Computed values

crystal, space group, method, remark, highest optical phonon frequency at Γ [cm^-1]
VSi, P213, DFT-r2SCAN, without LO-TO splitting, 474